Ta impurity at the hcp Ru (10-12)[1-210] symmetric tilt GB, solute in place of Ru, solute density per area 5.84 nm⁻² by PBEsol + Landauer transport (remark: the same calculation in r2SCAN missed its lab check on pure metals' clean boundaries; may not be converged) → change in specific resistance relative to the clean grain boundary 0.072 fΩ m², area-specific resistance 0.616 fΩ m², ⟨R⟩, average electron reflection probability 51.6 %, Landauer conductance per unit area 0.8374 ×10¹⁵ S/m²
Zn at the Σ11 (113) symmetric tilt boundary about [1-10] in fcc Rh, solute in place of Rh, solute density per area 8.35 nm⁻² by r²SCAN + Landauer transport (remark: this method missed its lab check on pure metals' clean boundaries; may not be converged) → change in specific resistance relative to the clean grain boundary 0.352 fΩ m², area-specific resistance 0.546 fΩ m², ⟨R⟩, average electron reflection probability 56.2 %, Landauer conductance per unit area 1.030 ×10¹⁵ S/m²